DFT results

Task: estimate the ωB97M-V//ωB97X-D3(BJ) result for Rh(CH2CHCH2)(CO)2 + HI → RhI(CO)2 + CH3CHCH2 (gas-phase protonolysis) (remark: this method missed its lab check on activation energies).
Answer: 298 K enthalpy of the transition structure for elementary step 1 of 2 on the singlet PES relative to infinitely separated reactants 15.6 kJ/mol

Q: What does PW6B95-D3(BJ)//ωB97X-D3(BJ) give for the gas-phase ligand exchange Ru(C2H5)Cp(CO)2 + Al(CH3)3 → Ru(CH3)Cp(CO)2 + Al(C2H5)(CH3)2 (remark: not checked against measurements; a lower saddle may exist)?
A: The 298 K enthalpy of the transition structure for elementary step 1 of 2 on the singlet PES relative to infinitely separated reactants is 103.6 kJ/mol.